r2SCAN meta-GGA predicts that double perovskite Sr₂CoNbO₆ [Fm-3m] has a magnetic moment of 0.00 μ_B/atom.
r2SCAN meta-GGA gives Ba₂NdCu₃O₆ [P4/mmm] (remark: 4f moments left out) a magnetic moment of 0.00 μ_B/atom.
r2SCAN meta-GGA gives DyMo₂Ga₄ [I4/mmm] (remark: 4f moments left out) a magnetic moment of 0.00 μ_B/atom.
r2SCAN+U predicts that LaBiNiO₆ [P312] has a magnetic moment of 0.00 μ_B/atom.
HSE06+D3 predicts that YBi₂O₂Cl₅ [Cmcm] has a magnetic moment of 0.00 μ_B/atom.
DFT-LDA predicts that LaFeGe₃ [I4mm] has a magnetic moment of 0.00 μ_B/atom.
r2SCAN meta-GGA predicts that CeCo4B4-type YRh₄B₄ has a magnetic moment of 0.00 μ_B/atom.
r2SCAN meta-GGA predicts that Ti₂RhGa₈ [P4/mmm] has a magnetic moment of 0.00 μ_B/atom.
r2SCAN+D4 predicts that YBi₂O₄Cl [P4/mmm] has a magnetic moment of 0.00 μ_B/atom.
r2SCAN+rVV10 gives ZnSbO₂Cl [Cmcm] a magnetic moment of 0.00 μ_B/atom.
r2SCAN meta-GGA gives ScCuGe [P-62m] a magnetic moment of 0.00 μ_B/atom.
r2SCAN meta-GGA predicts that YZnAsO [R-3m] has a magnetic moment of 0.00 μ_B/atom.
DFT (PBE) predicts that SrLaGa [Cmcm] has a magnetic moment of 0.00 μ_B/atom.
r2SCAN meta-GGA gives ZrNiSi [Pnma] a magnetic moment of 0.00 μ_B/atom.
r2SCAN+rVV10 gives K3ScAs2 [Ibam] a magnetic moment of 0.00 μ_B/atom.
r2SCAN meta-GGA predicts that YPdSi3 [I4mm] has a magnetic moment of 0.00 μ_B/atom.
DFT (PBE) gives CeRh3 [Pm-3m] a magnetic moment of 0.00 μ_B/atom.
rev-vdW-DF2 predicts that SnI₂ [R-3m] has a magnetic moment of 0.00 μ_B/atom.
DFT (PBE) gives W [Im-3m] a magnetic moment of 0.00 μ_B/atom.
r2SCAN meta-GGA predicts that Be4P6N12S [I-43m] has a magnetic moment of 0.00 μ_B/atom.
DFT (PBE) predicts that Ce₂Hf₄W₉Re₃ [P-3m1] has a magnetic moment of 0.00 μ_B/atom.
DFT (PBE) predicts that SrScGe [I4/mmm] has a magnetic moment of 0.00 μ_B/atom.
DFT (PBE) gives Sr2Ir [I4/mcm] a magnetic moment of 0.00 μ_B/atom.
r2SCAN meta-GGA predicts that ThZrO₄ [R-3m] has a magnetic moment of 0.00 μ_B/atom.